Calculated properties

freestanding (011)-oriented HfO₂ thin film 8 cation layers thick, cut from the ferroelectric orthorhombic Pca2_1 phase, polar along c, each face carrying 3 × 2 F in place of 3 O per 37 Å²; r2SCAN+rVV10 (remark: not checked against measurements); cation layer 7–8 spacing (numbering from the +P face): 1.674 Å
freestanding (111)-oriented film of cubic ZrO₂ (P4̄3m, 8 cation layers thick), bare slab, symmetry preserved; r2SCAN+rVV10 (remark: not checked against measurements; keeps its phase only while its symmetry is held); separation of cation layers 7 and 8 (layer 1 at the face with the higher vacuum level): 2.900 Å